Computed values

We ran r2SCAN on calcium incorporated on the ruthenium sublattice in intermetallic RuTi (space group Pm-3m) (remark: not checked against measurements; may not be converged with the cell's size) and found that its Ca impurity formation energy, referenced to bulk Ca and bulk Ru is 4.98 eV.

We ran RPBE on rescaled r2SCAN geometries on P trapped at a vacancy of Co in cobalt monosilicide (space group P213) (P coordination: 6 Co + 4 Si, one Si shifted from Si site to Co site, includes vacancy creation, P source: PH3 (H2 evolved), reference for removed Co: pure element) (remark: not checked against measurements) and found that its E_sol (no ZPE) is 3.70 eV and its solution energy including r2SCAN zero-point energy is 3.53 eV.

When V on Ta's site in TaN (space group P-62m) (the lowest of the inequivalent sites) is calculated with optB86b-vdW on r2SCAN geometries (remark: not checked against measurements; may not be converged with the cell's size), the V impurity formation energy, referenced to bulk V and bulk Ta is 0.41 eV.

When iridium incorporated on the aluminum sublattice in intermetallic Ni2Al3 (space group P-3m1) (most stable of the symmetry-inequivalent sites) is calculated with RPBE on r2SCAN geometries (remark: not checked against measurements), the Ir impurity formation energy, referenced to bulk Ir and bulk Al is 1.18 eV.

We ran PBEsol on r2SCAN geometries on bismuth incorporated on the nitrogen sublattice in vanadium nitride (space group P-6m2) (rich limits from the elemental reference phases or the onset of spontaneous vacancy formation, neglecting secondary compound phases) (remark: not checked against measurements) and found that its heat of solution of bulk bismuth at the V-rich limit is 11.40 eV and its heat of solution of bulk bismuth at the N-rich limit is 14.15 eV.

When an Sb atom inserted into amorphous Ru50Zr50 (atom relaxed after insertion at the largest voids, unweighted mean over sites) is calculated with r2SCAN (remark: not checked against measurements; a learned potential made the glass), the solution energy relative to bulk Sb is -0.34 eV and the E_sol(TS) of the lowest-barrier hop, ref. bulk Sb is 0.87 eV.

When S trapped at a vacancy of Ti in dititanium nitride (space group P42/mnm) (S coordinated by 5 Ti and 4 N, vacancy formation energy included, S referenced to S2 gas and removed Ti to elemental Ti) is calculated with r2SCAN+rVV10 on rescaled r2SCAN geometries (remark: not checked against measurements), the E_sol (no ZPE) is 1.61 eV and the solution energy including r2SCAN zero-point energy is 1.65 eV.

We ran r2SCAN on iron incorporated on the aluminum sublattice in rhodium aluminide (space group Pm-3m) (remark: not checked against measurements) and found that its Fe impurity formation energy, referenced to bulk Fe and bulk Al is 1.76 eV.

We ran r2SCAN+rVV10 on r2SCAN geometries on a single Rh impurity atom in a borosilicate glass of composition four B to 15 Si (q = 0, ensemble mean over amorphous models, lowest-energy site in each) (remark: not checked against measurements; the glass is a bond-switching model) and found that its solution energy relative to bulk Rh is 3.94 eV and its incorporation energy relative to an isolated Rh atom is -1.85 eV.

We ran PBEsol on rescaled r2SCAN geometries on O trapped at a vacancy of Si in ZrSi2 (space group Cmcm) (the lowest of the inequivalent Si sites, O next to 1 Si and 2 Zr, including the vacancy's formation, O taken from H2O with release of H2, removed Si referred to the pure element) (remark: not checked against measurements) and found that its E_sol (no ZPE) is 1.51 eV and its solution energy including r2SCAN zero-point energy is 1.29 eV.

We ran optB86b-vdW on r2SCAN geometries on a chromium interstitial defect in iridium monosilicide (space group Pnma) (remark: not checked against measurements) and found that its solution energy of Cr relative to bulk Cr is 1.73 eV.

We ran r2SCAN on Sc on Nb's site in Nb (space group Im-3m) (remark: not checked against measurements) and found that its solution energy of Sc relative to bulk Sc is 0.60 eV.

When an Ru atom inserted into amorphous SrTiO3 (net charge +4, Fermi energy at midgap, cell average over ground-state sites) is calculated with DD-PBE0 on r2SCAN geometries (remark: not checked against measurements; a learned potential made the glass), the incorporation energy relative to an isolated Ru atom is -3.19 eV.

We ran PBEsol on r2SCAN geometries on bismuth incorporated on the silicon sublattice in nickel monosilicide (space group Pnma) (remark: not checked against measurements) and found that its Bi impurity formation energy, referenced to bulk Bi and bulk Si is 2.94 eV.

When an added iridium atom in amorphous SiOₓ at x = 1.75 (net charge -1, Fermi energy at midgap, cell average over ground-state sites) is calculated with r2SCAN+rVV10 on r2SCAN geometries (remark: not checked against measurements; the glass is a bond-switching model), the solution energy relative to bulk Ir is 2.73 eV and the incorporation energy relative to an isolated Ir atom is -4.85 eV.

We ran r2SCAN on Bi on Ti's site in Ti3SiC2 (space group P63/mmc) (the lowest of the inequivalent sites) (remark: not checked against measurements) and found that its Bi impurity formation energy, referenced to bulk Bi and bulk Ti is 6.37 eV.

We ran HSE06 on r2SCAN geometries on an W atom inserted into amorphous Zr2Al2O7 (q = 0, ensemble mean over amorphous models, lowest-energy site in each) (remark: not checked against measurements; a learned potential made the glass; an electronic state is unsure) and found that its incorporation energy relative to an isolated W atom is -2.88 eV.

We ran RPBE on r2SCAN geometries on a niobium interstitial defect in titanium nitride (space group Fm-3m) (remark: not checked against measurements; it pushes an atom of Ti off its site) and found that its solution energy of Nb relative to bulk Nb is 9.66 eV.

We ran r2SCAN+rVV10 on one Kr atom in amorphous Al2SiO5 (at one cell's lowest site, centred 2.55 Å from the nearest atom of the undisturbed glass, closest contact Kr to O 2.78 Å) (remark: not checked against measurements; a learned potential made the glass) and found that its insertion energy (from the gas phase, negative when bound) is 0.36 eV and its vibrational zero-point contribution to the solution energy E_sol is 0.02 eV.

When P trapped at a vacancy of W in tungsten carbide (space group P-6m2) (P with 3 C and 1 W neighbors, including W vacancy formation, chemical potentials from gaseous P2 for P and the pure element for W) is calculated with r2SCAN (remark: not checked against measurements), the E_sol (no ZPE) is 4.73 eV and the ZPE-corrected solution energy is 4.76 eV.

When zirconium incorporated on the silicon sublattice in molybdenum disilicide (space group I4/mmm) (rich limits from the elemental reference phases or the onset of spontaneous vacancy formation, neglecting secondary compound phases) is calculated with r2SCAN (remark: not checked against measurements; may not be converged with the cell's size), the heat of solution of bulk zirconium at the Mo-rich limit is 1.30 eV and the heat of solution of bulk zirconium at the Si-rich limit is 2.01 eV.

We ran HSE06 on r2SCAN geometries on an Mo atom inserted into amorphous TeO2 (net charge +4, Fermi energy at midgap, cell average over ground-state sites) (remark: not checked against measurements; a learned potential made the glass) and found that its incorporation energy relative to an isolated Mo atom is -6.24 eV.

We ran r2SCAN on an Pd atom inserted into amorphous ZrB2 (atom relaxed after insertion at the largest voids, unweighted mean over sites) (remark: not checked against measurements; a learned potential made the glass) and found that its solution energy relative to bulk Pd is -0.38 eV.

When interstitial Mn in organosilicate glass (SiCOH) with a CH3/Si ratio of 2/3 (net charge +2, Fermi energy at midgap, cell average over ground-state sites) is calculated with PBEsol on r2SCAN geometries (remark: not checked against measurements; the glass is a bond-switching model), the solution energy relative to bulk Mn is 3.67 eV and the incorporation energy relative to an isolated Mn atom is -0.88 eV.